DFT results

Calculations on Sr (10-10)/Bi2Ru2O7 (111), lattice match 2 with r2SCAN+rVV10 yield a work of separation W_sep of 2.94 J m⁻², a minimum distance across the interface d_min of 2.25 Å and a ΔΦ (film relative to the substrate) of -2.52 eV.

With r2SCAN+rVV10, we obtain for Nb (100)/InF3 (11-20) (remark: this method failed a lab check: work of separation) a work of separation W_sep of 2.84 J m⁻².

With r2SCAN+rVV10, we obtain for CaF2 (110)/ZnSe (110) a work of separation W_sep of 0.720 J m⁻², a minimum distance across the interface d_min of 2.05 Å and a dipole-induced potential shift at the interface of -1.99 eV.

Calculations on Fm-3m LiF(100) on I41/a SrZnF4(001) with r2SCAN+rVV10 yield a work of separation W_sep of 0.555 J m⁻², a minimum distance across the interface d_min of 1.96 Å and a dipole-induced potential shift at the interface of -0.149 eV.

Calculations on Pt (100)/WO3 (001) with r2SCAN+rVV10 (remark: this method failed a lab check: work of separation) yield a work of separation W_sep of 0.709 J m⁻².

Calculations on LaRh (010)/CaF2 (111) with r2SCAN+rVV10 (remark: this method failed a lab check: work of separation) yield a work of separation W_sep of 0.458 J m⁻².

Calculations on Cmc21 BaMgF4(010) on R-3m Ba3Nb2O8(01-12) with r2SCAN+rVV10 yield a work of separation W_sep of 0.940 J m⁻², a minimum distance across the interface d_min of 2.54 Å and a dipole-induced potential shift at the interface of 0.375 eV.

With r2SCAN+rVV10, we obtain for Hf5Ge3 (10-10)/InGaSb2 (100) [zincblende (110)] (remark: this method failed a lab check: work of separation) a work of separation W_sep of 2.25 J m⁻².

With r2SCAN+rVV10, we obtain for Al (110)/AgCd2GaS4 (100) (remark: this method failed a lab check: work of separation) a work of separation W_sep of 0.961 J m⁻².

Calculations on P63/mmc Li3P(0001) on P21/c Ba2TiO4(001), fit 2 with r2SCAN+rVV10 yield a work of separation W_sep of 1.09 J m⁻², a minimum distance across the interface d_min of 1.89 Å and a dipole-induced potential shift at the interface of 1.38 eV.

Calculations on F-43m CdS(110) on F-43m BAs(110) with r2SCAN+rVV10 yield a work of separation W_sep of 0.849 J m⁻², a minimum distance across the interface d_min of 1.92 Å and a dipole-induced potential shift at the interface of -0.502 eV.

With r2SCAN+rVV10, we obtain for Cu (111)/cubic ZnS (110), lattice match 3 (remark: this method failed a lab check: work of separation) a work of separation W_sep of 1.16 J m⁻².

Calculations on YN (100)/Zr3GeO8 (001) with r2SCAN+rVV10 yield a work of separation W_sep of 1.75 J m⁻², a minimum distance across the interface d_min of 2.14 Å and a dipole-induced potential shift at the interface of -1.91 eV.

With r2SCAN+rVV10, we obtain for a Ta (110)/Sr-terminated orthorhombic perovskite-type SrHfO3 (010) stack (remark: this method failed a lab check: a work of adhesion's change between two substrates) a work of separation W_sep of 1.38 J m⁻², a work of adhesion Wad (at most 2γ_metal) of 1.38 J m⁻² and a contact angle of 121 deg.

Calculations on SrNbO3 (100)/MgAl2O4 (110) with r2SCAN+rVV10 (remark: this method failed a lab check: work of separation) yield a work of separation W_sep of 2.81 J m⁻².

Calculations on KCl (100)/SiC (100) (F-43m) with r2SCAN+rVV10 yield a work of separation W_sep of 0.271 J m⁻², a minimum distance across the interface d_min of 2.34 Å and a dipole-induced potential shift at the interface of -3.54 eV.

With r2SCAN+rVV10, we obtain for Nb3Te4 (10-10)/WO3 (001) (remark: this method failed a lab check: work of separation) a work of separation W_sep of 0.949 J m⁻².

Calculations on ZrSi2 (001)/cubic BN (110) with r2SCAN+rVV10 (remark: this method failed a lab check: work of separation) yield a work of separation W_sep of 1.26 J m⁻².

Calculations on RbErO2 (10-14)/Gd3NbO7 (100) with r2SCAN+rVV10 yield a work of separation W_sep of 1.43 J m⁻², a minimum distance across the interface d_min of 2.18 Å and a dipole-induced potential shift at the interface of 0.418 eV.

With r2SCAN+rVV10, we obtain for YH2 (111)/SrS (100) (remark: this method failed a lab check: work of separation) a work of separation W_sep of 0.483 J m⁻².

Calculations on TaON (100)/Zr3GeO8 (001) with r2SCAN+rVV10 yield a work of separation W_sep of 3.01 J m⁻², a minimum distance across the interface d_min of 1.97 Å and a dipole-induced potential shift at the interface of 0.150 eV.

Calculations on TaIr3 (111)/NbPd3 (112), lattice match 2 with r2SCAN+rVV10 yield a work of separation W_sep of 5.22 J m⁻², a minimum distance across the interface d_min of 2.66 Å and a ΔΦ (film relative to the substrate) of 0.440 eV.

Calculations on ScCl3 (0001)/MgBr2 (0001) with r2SCAN+rVV10 yield a work of separation W_sep of 0.177 J m⁻², a minimum distance across the interface d_min of 3.74 Å and a dipole-induced potential shift at the interface of -0.0575 eV.

With r2SCAN+rVV10, we obtain for CaO2 (001)/MgSb2O6 (100) a work of separation W_sep of 0.411 J m⁻², a minimum distance across the interface d_min of 2.48 Å and a dipole-induced potential shift at the interface of -0.452 eV.